| formula | symmetry | system | functional | remark | result | observed |
|---|---|---|---|---|---|---|
| As₂EuLaPd₂ | P3̄m1, #164 | - | LDA | - | theoretical band gap 0.00 eV | - |
| Au₄SbSi₃ | I4/mmm, #139 | - | PET-OMat-S (machine-learned potential) | - | average volume per atom 19.6 Å³/atom | - |
| H₆MgV | R3̄m, #166 | - | PBEsol | - | formation enthalpy 0.25 eV atom⁻¹ | - |
| CrF₆Hf | I4/mmm, #139 | spins alternating (110) planes | PBEsol | - | largest local magnetic moment (spin contribution) 3.690 Bohr magnetons; total energy with respect to the ferromagnetically initialized calculation -3.17 meV per Cr atom | - |
| AgAuInNi | P3m1, #156 | - | PBEsol | - | formation enthalpy 0.11 eV atom⁻¹ | - |
| Ge₂La₃Ni₂ | Immm, #71 | - | vdW-DF-cx | - | density of states N(E) averaged over approximately EF ± 0.2 eV 0.891 states/eV per atom | - |
| Ge₂NaS₄Y | P2/m, #10 | - | PBEsol | - | theoretical band gap 0.94 eV | - |
| O₃Pm₂ | P3̄m1, #164 | - | MACE-MPA-0 (machine-learned potential) | - | average volume per atom 15.2 Å³/atom | - |
| C₂Lu | C2/m, #12 | - | r2SCAN | - | formation enthalpy -0.44 eV atom⁻¹ | C2Lu (I4/mmm): formation enthalpy -117 kJ/mol, or -0.404 eV/atom (298 K) |
| Ag₂PbSn₃ | Pn3̄m, #224 | - | LDA | doubtful: it includes the strain energy of another functional's geometry | formation enthalpy 0.07 eV atom⁻¹ | - |
| Co₅IrPt₂ | Amm2, #38 | - | r2SCAN | - | calculated density 14.46 g cm⁻³; average nearest-neighbor distance 2.514 Å; length of lattice vector a 4.188 Å; b 5.341 Å; lattice parameter c 9.004 Å; average distance from the Pt site to its 12 nearest neighbors 2.636 Å | - |
| CCd₃N₂Ti₉ | P3̄m1, #164 | - | PBEsol | - | average volume per atom 14.3 Å³/atom | - |